According to HSE06, Ti3Pt5 (space group Ibam) (r2SCAN structure, axes a < c < b) has a specific Sharvin conductance, (001) plane of 0.328 ×10¹⁵ S/m², a specific Sharvin conductance, (100) plane of 0.410 ×10¹⁵ S/m², a specific Sharvin conductance, (010) plane of 0.316 ×10¹⁵ S/m², a specific Sharvin conductance, (110) plane of 0.398 ×10¹⁵ S/m², a specific Sharvin conductance, (101) plane of 0.387 ×10¹⁵ S/m² and a specific Sharvin conductance, (011) plane of 0.339 ×10¹⁵ S/m².
At the r2SCAN level, polarite (Pd2PbBi) (crystal structure from r2SCAN, cell edges b, a, c in order of increasing length) shows a specific Sharvin conductance, (001) plane of 0.323 ×10¹⁵ S/m², a specific Sharvin conductance, (100) plane of 0.361 ×10¹⁵ S/m², a specific Sharvin conductance, (010) plane of 0.386 ×10¹⁵ S/m², a specific Sharvin conductance, (110) plane of 0.402 ×10¹⁵ S/m², a specific Sharvin conductance, (101) plane of 0.367 ×10¹⁵ S/m² and a specific Sharvin conductance, (011) plane of 0.365 ×10¹⁵ S/m².